{"compound": "Ga4P2AsSb", "space_group": "P3m1", "system": "+3% biaxial strain in the (0001) plane", "method": "N12", "volume [Å³/atom]": 23.6}
{"compound": "HfTiNi", "space_group": "Pnma", "method": "r2SCAN+rVV10", "volume [Å³/atom]": 16.3}
{"compound": "Ge3P4", "space_group": "P-43m, No. 215", "method": "PBEsol", "volume [Å³/atom]": 19.7}
{"compound": "Ba3MgFe2O9", "space_group": "P-3m1", "method": "r2SCAN", "volume [Å³/atom]": 12.3}